Compound	Symmetry	System	Functional	Remark	Result
AsSe2	C2, #5	F substitutional on Se (F_Se), crystallographic site 4c, frac. coords. [0.17, 0.79, 0.85]	r2SCAN+rVV10 with HSE06 band edges	further charges may be stable	emission bandwidth at 300 K for hole capture by a center of charge -1 0.35 eV
Ba3Nb2O2(PO4)4	P-1	interstitial Ba	r2SCAN with HSE06 band edges	further charges may be stable	emission bandwidth at 300 K for hole capture by a center of charge +1 0.64 eV